crystal & space group & method & result \\
\hline
Sr2RhSnO6 & P21/c & r²SCAN & field gradient Vzz (Sr) 4.77 ×10²¹ V/m²; field gradient's asymmetry (Sr) 0.88; quadrupole coupling size (Sr) 35.1 MHz; highest NQR line (Sr) 5.47 MHz; field gradient Vzz (Rh) -15.5 ×10²¹ V/m²; field gradient's asymmetry (Rh) 0.48 \\
SrZrSi2O7 & C2 & r²SCAN & field gradient Vzz (Sr) 12.6 ×10²¹ V/m²; field gradient's asymmetry (Sr) 0.60; quadrupole coupling size (Sr) 92.6 MHz; highest NQR line (Sr) 15.0 MHz; field gradient Vzz (Zr) -6.40 ×10²¹ V/m²; field gradient's asymmetry (Zr) 0.43 \\